First-principles data

According to r2SCAN, Mg2Zn4Zr in Immm, No. 71 (remark: metallic, and in good metals electrons carry most of the heat) has a K/μ of 1.91, a longitudinal wave speed c_L of 4.87 km s⁻¹, a sound velocity v_T (shear mode) of 2.70 km s⁻¹, an average sound velocity of 3.01 km s⁻¹, a Debye temperature θ_D of 346 K and a minimal lattice thermal conductivity (k_min) of 0.85 W m⁻¹ K⁻¹.